Compound  Symmetry  Functional  Shear modulus G [GPa]  Modulus of elasticity [GPa]
CrLiPO$_4$  P2$_1$/m, No. 11  r2SCAN+U  46  117
TaSc$_3$N$_4$  P6$_3$/mmc, No. 194  DFT (r2SCAN)  190  455
Zn4TeS3  R3m  DFT (r2SCAN)  32  83
GaInO$_2$  R$\bar{3}$m, No. 166  DFT (r2SCAN)  83  211
K4BeAs2  R-3m  r2SCAN+rVV10  8  21
omega-Al$_7$Cu$_2$Ir  -  DFT (r2SCAN)  80  200
wurtzite MgS  P63mc  DFT (r2SCAN)  21  56
MnPt2Se6  P-31m  DFT (r2SCAN)  16  40
CoCrGe  P6$_3$/mmc, No. 194  DFT (r2SCAN)  67  177
InGaBi2  P-4m2  r2SCAN+rVV10  14  37
Nb$_2$SrRbO$_6$  P4/mmm, No. 123  DFT (r2SCAN)  111  280
RhLa$_4$O$_7$  C2/m, No. 12  DFT (r2SCAN)  53  139